O1-NiO2 (space group P-3m1), +1.6% uniaxial strain along [1-100] by M06-SX => theoretical E_gap 3.0 eV
trigonal PbHgSSe (space group #156) by PET-OMAD-S (machine-learned potential) (remark: without LO-TO splitting) => highest optical phonon frequency at Γ 282 cm⁻¹
trigonal In5AlP4As2 (space group #156) by v2-sregTM => electron band mass 0.07 m_e
VWSe2Te2 (space group P3m1) by hybrid DFT (HSE06) => mean density of states in a window of roughly ±0.2 eV centred on E_F 0.056 states/eV per atom, spin polarization around the Fermi energy 97.75 %, maximum local spin moment 1.308 μB